DFT results

With PET-MAD-S 1.6 (machine-learned potential), we obtain for CuFr4Br3 (Cmmm, #65) a bulk elastic modulus of 11 GPa.
Calculations on Cu4AlMo (C2, #5) with PET-OMat-S (machine-learned potential) yield a bulk elastic modulus of 145 GPa.
With PET-OMat-S (machine-learned potential), we obtain for InPt2Mg (I4/mmm, #139) a bulk elastic modulus of 135 GPa.
Calculations on Zn2MgS2Se (Imm2, #44) with SOGGA yield a bulk elastic modulus of 68 GPa.